Within G0W0 from r²SCAN, ZnCdS$_{2}$ (space group P-4m2) is found to have a calculated excess of the least direct gap over the band gap by G0W0, before the exciton of 0.00 eV.
AlSiCN (space group P3m1) was studied in r²SCAN+rVV10, where its formation energy equals -0.96 eV/atom.
Within DFT (r2SCAN), BaLiP (space group P6$_{3}$/mmc) is found to have a calculated band gap of 1.37 eV.
Mg$_{3}$BO$_{5}$H$_{2}$F (space group P2$_{1}$/m) was studied in r²SCAN+rVV10, where its density equals 2.86 g/cm³, its energy above competing phases equals -3 meV/atom and its cohesive energy equals 5.26 eV/atom.
Within DFT (r2SCAN), Al$_{3}$Ca$_{3}$N$_{5}$ (space group P-1) is found to have an electronic permittivity by r2SCAN of 4.80.
CaGdO2 (space group I41/amd) was studied in DFT (r2SCAN), where its shear modulus equals 83 GPa and its Young's modulus equals 207 GPa.
Within hybrid DFT (HSE06), SnSr$_{2}$O$_{4}$ (space group P4$_{2}$/ncm) is found to have a volume of 14.8 Å³/atom.
Within AFQMC on the volume (against r²SCAN), NaYZrS4 (space group P2/m) is found to have a correction by AFQMC to the volume of -2.3 %.